Calculated properties

[RPBE] Th transport along the Σ11 (113)/[1-10] symmetric tilt grain boundary in face-centred cubic Ir (remark: the same calculation in r2SCAN missed its lab check): substitutional Th energy relative to the most stable Th site there = 1.50 eV, relative energy of the substitutional Th–vacancy pair on Ir sites, referenced to the most stable Th state there = 0.00 eV